First-principles data

We ran DFT-LDA on orthorhombic perovskite ScLaO3 and found that its ΔE relative to P3m1 is -237.6 meV per atom.
When wurtzite SiGe (space group P63mc) is calculated with r2SCAN meta-GGA, the ΔE relative to P3m1 is 8.49 meV per atom.
When CsCl-type CuTi (starting from the CsCl-type structure) is calculated with DFT (PBEsol) (remark: doubtful), the ΔE relative to P3m1 is -137.4 meV per atom.
When 4H-SiC (space group P63mc, No. 186) (input structure: variant 1 in space group P63mc) is calculated with DFT (PBE), the ΔE relative to P3m1 is -0.14 meV per atom.
We ran DFT-LDA on CuPt-ordered GaInSb2 and found that its ΔE relative to P3m1 is -10.98 meV per atom.
We ran DFT-LDA on TiNb (space group Cmmm) (remark: doubtful: it includes the strain energy of another functional's geometry) and found that its ΔE relative to P3m1 is -140.4 meV per atom.
When SnGe (space group P63/mmc) is calculated with PET-OMat-S (machine-learned potential), the ΔE relative to P3m1 is 109.1 meV per atom.
We ran DFT (PBEsol) on rock-salt ZnS (space group Fm-3m, No. 225) (remark: doubtful: it includes the strain energy of another functional's geometry) and found that its ΔE relative to P3m1 is 268.4 meV per atom.
We ran r2SCAN meta-GGA on MgHgSe2 (space group P63mc, No. 186) and found that its ΔE relative to P3m1 is 5.26 meV per atom.
We ran DFT-LDA on SiSn (space group P63mc, No. 186) (remark: doubtful: it includes the strain energy of another functional's geometry) and found that its ΔE relative to P3m1 is 12.84 meV per atom.
We ran MACE-MPA-0 (machine-learned potential) on ZnCoO2 (space group R-3m, No. 166) (initial space group R-3m) (remark: not the ground state) and found that its ΔE relative to P3m1 is 89.74 meV per atom.
We ran PET-OMAD-S (machine-learned potential) on Zn2SSe (space group P-4m2) and found that its ΔE relative to P3m1 is -3.49 meV per atom.
We ran DFT (PBE) on L10 AlTi (remark: doubtful: it includes the strain energy of another functional's geometry) and found that its ΔE relative to P3m1 is -306.1 meV per atom.
When TlSe-type GaInTe2 is calculated with vdW-DF-cx (remark: doubtful: it includes the strain energy of another functional's geometry), the ΔE relative to P3m1 is -22.73 meV per atom.
When rock-salt GeC (space group Fm-3m) is calculated with revTPSS (remark: doubtful: it includes the strain energy of another functional's geometry), the ΔE relative to P3m1 is 736.5 meV per atom.
We ran DFT (PBEsol) on PdCo (space group Pm-3m, No. 221) (remark: doubtful: it includes the strain energy of another functional's geometry) and found that its ΔE relative to P3m1 is 136.5 meV per atom.
We ran rigid-ion Morse (force field) on Mg3ZnO4 (space group Pm-3m) and found that its ΔE relative to P3m1 is -127.1 meV per atom.
We ran DFT (PBE) on HgCdSe2 (space group P-4m2, No. 115) and found that its ΔE relative to P3m1 is -2.11 meV per atom.
When ScBiO3 (space group Pm-3m, No. 221) is calculated with revPBE (remark: doubtful: it includes the strain energy of another functional's geometry), the ΔE relative to P3m1 is 146.2 meV per atom.
We ran revTPSS on 3R-AlCuO2 (remark: doubtful: it includes the strain energy of another functional's geometry) and found that its ΔE relative to P3m1 is -467.4 meV per atom.
We ran r2SCAN+D3(BJ) on LiSbS2 (space group I41/amd, No. 141) (remark: doubtful: it includes the strain energy of another functional's geometry) and found that its ΔE relative to P3m1 is -123.3 meV per atom.